DFT results

At the r²SCAN level, a substitutional Y impurity at the Al site adjacent to a vacant Al site (Y_{Al}–Va_{Al}) in wurtzite AlN (charge -3) (remark: such values missed their lab check) shows an initial-state N 1s BE shift vs. pristine bulk (one atom, 4.1 Å from defect center) of -1.21 eV.